DFT results

At the rev-vdW-DF2 level, Ru(10-11) with adsorbed CCHCHCHCHC shows a shortest C–Ru bond length between adsorbate and surface of 2.08 Å, a shortest H–Ru bond length between adsorbate and surface of 1.96 Å, a longest C-C bond length in the adsorbate of 1.47 Å and a C–H bond length in the adsorbate of 1.15 Å.